| formula | system | method | remark | result |
|---|---|---|---|---|
| the bcc W(110) / 3.5 H atoms per nm² / bcc W(110) junction | listed from the bottom up, close-packed rows parallel | LAK + Landauer transport | the same calculation in r2SCAN missed its lab check on sharp joins of pure metals; an idealized interface | area-normalized resistance 0.202 fΩ m²; electron reflection coefficient R (mean) 12.4 %; area-normalized Landauer conductance 0.6120 ×10¹⁵ S/m² |
| (42-61) twin boundary in WC-type WC | - | PBEsol + Landauer transport | the same calculation in r2SCAN missed its lab check on pure metals' clean boundaries; a lower structure may exist | area-normalized resistance 7.71 fΩ m²; electron reflection coefficient R (mean) 70.0 %; area-normalized Landauer conductance 0.09077 ×10¹⁵ S/m² |
| Σ17 (410)[001] symmetric tilt grain boundary in fluorite CoSi2 | - | PBEsol + Landauer transport | the same calculation in r2SCAN missed its lab check on pure metals' clean boundaries; a lower structure may exist | area-normalized resistance 1.68 fΩ m²; electron reflection coefficient R (mean) 57.5 %; area-normalized Landauer conductance 0.3422 ×10¹⁵ S/m² |
| the fcc Rh(111) / 3.6 H atoms per nm² / fcc Rh(111) junction | listed from the bottom up, close-packed rows parallel, the two leads aligned | PBEsol + Landauer transport | the same calculation in r2SCAN missed its lab check on sharp joins of pure metals; an idealized interface | area-normalized resistance 0.0232 fΩ m²; electron reflection coefficient R (mean) 4.87 %; area-normalized Landauer conductance 2.093 ×10¹⁵ S/m² |
| junction of (111)-oriented fcc aluminum with (110)-oriented C11b-phase MoSi$_{2}$ | stacking from bottom to top, 7:3 coincidence cell, strain ≤ 2.5%, close-packed rows rotated by 19° from one crystal to the next | PBEsol + Landauer transport | the same calculation in r2SCAN missed its lab check on sharp joins of pure metals; an idealized interface; sensitive to the cell, as the crystal has few channels | area-normalized resistance 8.31 fΩ m²; mean electron reflectivity seen from the lower Al 94.3 %; mean backscattering probability for electrons from the upper MoSi$_{2}$ 35.9 %; area-normalized Landauer conductance 0.07833 ×10¹⁵ S/m² |
| the Ir2Si-terminated MnP-type IrSi(101) / 2.4 O atoms per nm² / Ir2Si-terminated MnP-type IrSi(101) junction | listed from the bottom up, close-packed rows parallel, the two leads aligned | LAK + Landauer transport | the same calculation in r2SCAN missed its lab check on sharp joins of pure metals; an idealized interface; may not be converged | area-normalized resistance 7.75 fΩ m²; electron reflection coefficient R (mean) 64.6 %; area-normalized Landauer conductance 0.08338 ×10¹⁵ S/m² |
| [010]-tilt symmetric (105) grain boundary in MoSi$_{2}$ (C11b structure) | - | LAK + Landauer transport | the same calculation in r2SCAN missed its lab check on pure metals' clean boundaries; sensitive to the cell, as the crystal has few channels | area-normalized resistance 15.4 fΩ m²; electron reflection coefficient R (mean) 64.5 %; area-normalized Landauer conductance 0.04189 ×10¹⁵ S/m² |
| Σ19 (331)[1-10] symmetric tilt grain boundary in CsCl-type RhAl | - | r2SCAN + Landauer transport | this method missed its lab check on pure metals' clean boundaries | area-normalized resistance 3.81 fΩ m²; electron reflection coefficient R (mean) 61.4 %; area-normalized Landauer conductance 0.1614 ×10¹⁵ S/m² |
| the fcc Ir(001) / 15.2 O atoms per nm² / fcc Ir(001) junction | listed from the bottom up, close-packed rows parallel | PBEsol + Landauer transport | the same calculation in r2SCAN missed its lab check on sharp joins of pure metals; an idealized interface; a lower structure may exist | area-normalized resistance 0.861 fΩ m²; electron reflection coefficient R (mean) 63.7 %; area-normalized Landauer conductance 0.7401 ×10¹⁵ S/m² |
| [010]-tilt symmetric (307) grain boundary in WSi$_{2}$ (C11b structure) | - | PBEsol + Landauer transport | the same calculation in r2SCAN missed its lab check on pure metals' clean boundaries; sensitive to the cell, as the crystal has few channels | area-normalized resistance 7.28 fΩ m²; electron reflection coefficient R (mean) 55.2 %; area-normalized Landauer conductance 0.07579 ×10¹⁵ S/m² |
| Σ33 (554)[1-10] symmetric tilt grain boundary in bcc Ta | - | PBEsol+SOC + Landauer transport | the same calculation in r2SCAN missed its lab check | area-normalized resistance 0.624 fΩ m²; electron reflection coefficient R (mean) 52.3 %; area-normalized Landauer conductance 0.8389 ×10¹⁵ S/m² |
| Σ43 (335)[1-10] symmetric tilt grain boundary in rock-salt TaC | - | PBEsol+SOC + Landauer transport | the same calculation in r2SCAN missed its lab check on pure metals' clean boundaries | area-normalized resistance 1.13 fΩ m²; electron reflection coefficient R (mean) 55.8 %; area-normalized Landauer conductance 0.4945 ×10¹⁵ S/m² |
| asymmetric 43.1° grain boundary (3 -15 5)/(13 -9 3) (Σ37) in fcc Cu | - | LAK + Landauer transport | the same calculation in r2SCAN missed its lab check | area-normalized resistance 0.211 fΩ m²; mean probability of electron backscattering into the (3 $\bar{1}$5 5) grain for incidence from that grain 18.8 %; mean probability of electron backscattering into the (13 $\bar{9}$ 3) grain for incidence from that grain 20.0 %; area-normalized Landauer conductance 0.9195 ×10¹⁵ S/m² |
| (411) twin boundary in θ-CuAl2 | - | r2SCAN + Landauer transport | this method missed its lab check on pure metals' clean boundaries; may include another fault beside the boundary | area-normalized resistance 0.939 fΩ m²; electron reflection coefficient R (mean) 46.7 %; area-normalized Landauer conductance 0.4976 ×10¹⁵ S/m² |
| bcc Mo(110) / bcc W(110) junction | mean of 3 small samples, listed from the bottom up, strained by up to 0.3%, close-packed rows parallel, with about 25% of the atoms exchanged at random between the two interfacial planes | r2SCAN + Landauer transport | this method missed its lab check on sharp joins of pure metals; the mixing is imposed, and needn't be stable | area-normalized resistance 0.284 fΩ m² |
| the fcc Rh(111) / C11b MoSi2(110) junction | listed from the bottom up, matched at 3:1 surface cells, strained by up to 1.6%, close-packed rows parallel | r2SCAN + Landauer transport | this method missed its lab check on sharp joins of pure metals; an idealized interface; sensitive to the cell, as the crystal has few channels; it has moments that may be an artifact | area-normalized resistance 12.7 fΩ m²; mean electron reflectivity seen from the lower Rh 97.4 %; mean backscattering probability for electrons from the upper MoSi$_{2}$ 49.8 %; area-normalized Landauer conductance 0.05790 ×10¹⁵ S/m² |
| Σ3 (110)/(114)[1-10] asymmetric tilt grain boundary in rock-salt ZrN | - | LAK + Landauer transport | the same calculation in r2SCAN missed its lab check on pure metals' clean boundaries | area-normalized resistance 1.59 fΩ m²; mean probability of electron backscattering into the (110) grain for incidence from that grain 64.6 %; mean probability of electron backscattering into the (114) grain for incidence from that grain 63.2 %; area-normalized Landauer conductance 0.4016 ×10¹⁵ S/m² |
| Σ7 (321)[-111] symmetric tilt grain boundary in CsCl-type NiAl | - | r2SCAN + Landauer transport | this method missed its lab check on pure metals' clean boundaries | area-normalized resistance 0.741 fΩ m²; electron reflection coefficient R (mean) 43.6 %; area-normalized Landauer conductance 0.5888 ×10¹⁵ S/m² |
| asymmetric 40.5° grain boundary (5 -14 3)/(-5 -13 6) (Σ23) in fcc Au | - | PBEsol+SOC + Landauer transport | the same calculation in r2SCAN missed its lab check; a form of nearly equal energy has another resistance; may not be converged | area-normalized resistance 0.305 fΩ m²; mean probability of electron backscattering into the (5 $\bar{1}$4 3) grain for incidence from that grain 21.5 %; mean probability of electron backscattering into the ($\bar{5}$ $\bar{1}$3 6) grain for incidence from that grain 20.8 %; area-normalized Landauer conductance 0.6922 ×10¹⁵ S/m² |
| the Σ11 (113)[1-10] symmetric tilt grain boundary in CsCl-type RuAl | - | PBEsol + Landauer transport | the same calculation in r2SCAN missed its lab check on pure metals' clean boundaries | area-normalized resistance 0.583 fΩ m²; electron reflection coefficient R (mean) 43.8 %; area-normalized Landauer conductance 0.7521 ×10¹⁵ S/m² |
| hcp Ru(0001) / one sheet of graphene / fcc Rh(111) junction | stack given bottom to top, 13:16:13 coincidence cells, strain up to 0.8%, sequential in-plane rotations 14° then 14° of the close-packed rows relative to the layer below, sheet referenced to its zigzag rows | PBEsol + Landauer transport | the same calculation in r2SCAN missed its lab check on sharp joins of pure metals; an idealized interface; a layer is distorted or partly rebuilt | area-normalized resistance 1.97 fΩ m²; mean electron reflectivity seen from the lower Ru 76.1 %; mean electron reflectivity seen from the upper Rh 81.7 %; area-normalized Landauer conductance 0.4014 ×10¹⁵ S/m² |
| Σ29 (520)[001] symmetric tilt grain boundary in bcc Mo | - | r2SCAN + Landauer transport | this method missed its lab check | area-normalized resistance 1.03 fΩ m²; electron reflection coefficient R (mean) 55.7 %; area-normalized Landauer conductance 0.5412 ×10¹⁵ S/m² |
| B20 CoSi(001) / 7 atomic planes of Ta-terminated rock-salt TaN(111) / B20 CoSi(001) junction | bottom layer first, near-coincidence cell with 5, 12 and 5 surface unit cells, strain no more than 2.7%, twist angles between neighbouring crystals' close-packed directions θ$_{1}$ = 7°, θ$_{2}$ = 7° | LDA + Landauer transport | the same calculation in r2SCAN missed its lab check on sharp joins of pure metals; an idealized interface; may not be converged; sensitive to the cell, as the crystal has few channels; its magnetic state is unsure | area-normalized resistance 30.1 fΩ m²; electron reflection coefficient R (mean) 71.2 %; area-normalized Landauer conductance 0.02368 ×10¹⁵ S/m² |
| Σ59 (553)[1-10] symmetric tilt grain boundary in fcc Ag | - | PBEsol + Landauer transport | the same calculation in r2SCAN missed its lab check | area-normalized resistance 0.222 fΩ m²; electron reflection coefficient R (mean) 16.2 %; area-normalized Landauer conductance 0.7292 ×10¹⁵ S/m² |